Task: estimate the DFT-PBEsol result for Rb<sub>2</sub>CuSbCl<sub>6</sub> [P-3m1].
Answer: density 3.500 g/cm^3, mean nearest-neighbor separation 2.759 Å, unit-cell parameter a 7.170 Å, unit cell dimension c 6.063 Å and ⟨d⟩ from the Sb site to its 6 NNs 2.635 Å

Task: estimate the DFT (r2SCAN) result for CdSiMoO<sub>6</sub> [P312].
Answer: density 5.438 g/cm^3, mean nearest-neighbor separation 1.860 Å, unit-cell parameter a 4.936 Å, unit cell dimension c 4.810 Å and ⟨d⟩ from the Si site to its 6 NNs 1.786 Å

Task: estimate the DFT-PBE result for W3NbGeSi7 [I4mm].
Answer: density 8.928 g/cm^3, mean nearest-neighbor separation 2.645 Å, unit-cell parameter a 4.606 Å, unit cell dimension c 16.02 Å and ⟨d⟩ from the Nb site to its 10 NNs 2.661 Å

Task: estimate the DFT-PBEsol result for MoVSn2S8 [C2/m].
Answer: density 4.136 g/cm^3, mean nearest-neighbor separation 2.395 Å, unit-cell parameter a 12.23 Å, unit-cell parameter b 7.601 Å, unit cell dimension c 6.468 Å and conventional unit-cell parameter β 121.1 deg